Compound; Symmetry; Case; Functional; Remark; Result
Ga2V5C3; R-3m; neutral vanadium on the gallium site, 40-atom cell; r²SCAN; -; "mean outward shift of the defect site's first shell of neighbours 0.001 Å; largest shift of a host atom 0.027 Å"
Ni3PdGeSi; P3m1; -; vdW-DF-cx; -; density of states within about 0.2 eV of the Fermi level 0.561 states/eV per atom
ZnBa2NAs; P2_1/m; aluminum-on-zinc substitution (AlZn), 1 in 8; HSE06; doubtful; net spin moment of the cell 1 μB
δ-SrSiO3; -; -; PBEsol+D3(BJ); -; "calculated widest gap near the Fermi level 4.464 eV; calculated gap between filled and empty levels 4.464 eV"
K4H3F(100) surface; I4/mmm; 5.5 Å film; HSE06; -; "distance between the film's outermost nuclei 2.875 Å; shortest distance between two atoms 2.643 Å"
RuCoAl; F-43m; -; HSE12s; -; "density of states within about 0.4 eV of the Fermi level 0.517 states/eV per atom; spin polarisation near the Fermi level -49.10 %; largest spin moment on one atom 2.255 μB"
PbCa2I6; P-31m; 2D sheet, 3 layers; HISS+SOC; -; electron affinity 3.59 eV
Sc6CN2(100) surface; C2/m; 20.6 Å film; HSEsol; doubtful: it includes the strain energy of another functional's geometry; surface energy 1.36 J/m2
SnPb4SSe4(100) surface; C2/m; 12.3 Å film; HSE06; -; calculated smallest direct gap 1.278 eV
Ir2Nb3Ti3; Pmm2; neutral titanium vacancy (VTi) (site 2 of 2), 32-atom cell; r²SCAN; -; density of states within about 0.4 eV of the Fermi level 0.859 states/eV per atom
Mg4IrRh3; R-3m; Al substituting for Mg (next to 3 Ir and 5 Rh), 1 in 16; PBEsol; -; substitution energy -1.83 eV
Ru6Ge2Si; P-62m; -; r²SCAN+rVV10; -; formation energy -0.08 eV/atom
MnY2Se4; Fd-3m; neutral selenium interstitial (Se_i), 28-atom cell; PBEsol; -; "net spin moment of the cell 20 μB; largest spin moment on one atom 4.263 μB"
La7Mg; Fm-3m; neutral lanthanum vacancy (VLa) (next to 10 La and 2 Mg), 32-atom cell, Mg-rich; r²SCAN+SOC; -; formation energy 1.55 eV
stannite-type SnCdCu2Te4; -; molybdenum-on-cadmium substitution (MoCd), 1 in 4; r²SCAN; -; substitution energy 2.49 eV
ZnCu3Au4; C2/m; cadmium-on-copper substitution (CdCu) (next to 8 Au and 4 Zn), 1 in 12; PBEsol; -; "lattice constant a 5.688 Å; lattice constant b 5.738 Å; lattice constant c 7.750 Å; mean distance from the doped site to its 12 nearest neighbours 2.830 Å; change in volume per atom 1.734 %"
Bi2UO6(11-20) surface; P-3m1; 3.9 Å film; HSE06; -; "mean distance to the nearest neighbour 2.088 Å; distance between the film's outermost nuclei 2.446 Å; shortest distance between two atoms 1.995 Å"
Y2MgCa(110) surface; P4/mmm; 10.6 Å film; HSE12s; -; density of states within about 0.2 eV of the Fermi level 0.942 states/eV per atom
GaIn3P2Sb2; R3m; neutral indium vacancy (VIn) (next to 4 P), 32-atom cell; AM05; -; density of states within about 0.4 eV of the Fermi level 0.267 states/eV per atom
In2Sb2Te5S; Cm; -; r²SCAN+D3(BJ); -; formation energy -0.30 eV/atom
TiZrThO6; Cm; neutral thorium vacancy (VTh), 36-atom cell; OFR2; -; "net spin moment of the cell 4 μB; largest spin moment on one atom 0.581 μB"
Sn3Y10As3; P-62m; neutral hydrogen interstitial (H_i), 32-atom cell, from the pure elements; PET-MAD-S 1.6 (machine-learned potential); -; formation energy -0.68 eV
RuNb7(100) surface; I4/mmm; 11.4 Å film; r²SCAN; -; work function 4.45 eV
InAl4PSb4; I-4; (100) surface, 19.2 Å film; HSE12; -; electron affinity 4.15 eV
ZnAg4Sr; P-6m2; -; PBEsol; -; "elastic constant C33 127.6 GPa; elastic constant C44 25.53 GPa; Poisson's ratio (Hill average) 0.337; longitudinal speed of sound in a polycrystal 3.761 km/s; transverse speed of sound in a polycrystal 1.864 km/s; elastic Debye temperature 227.9 K"
LaNiCuSi2; -; (100) film, about 8 Å thick (on the ordered crystal's own axes); HSE06; -; density of states within about 0.2 eV of the Fermi level 0.432 states/eV per atom
Cu2AgNi; R3m; -; HISS; -; calculated band gap 0.00 eV
Al3PtRhRu(010) surface; Amm2; 8.3 Å film; HSEsol; -; work function 4.92 eV
CdCa2PSb; Cmc2_1; -; PBEsol; -; median energy of the optical transitions 3.022 eV
W5Ta3; R32; -; revTPSS; -; density of states within about 0.4 eV of the Fermi level 0.760 states/eV per atom
RhCoCu2Al6; P3m1; -; PET-OMat-S (machine-learned potential); -; formation energy -0.45 eV/atom
Ti3TlC; Pm-3m; -; HSEsol; -; "density of states within about 0.4 eV of the Fermi level 0.515 states/eV per atom; shear modulus (Hill average) 98.85 GPa; Young's modulus (Hill average) 249.8 GPa; elastic constant C11 339.3 GPa; elastic constant C12 94.30 GPa; elastic constant C44 85.61 GPa"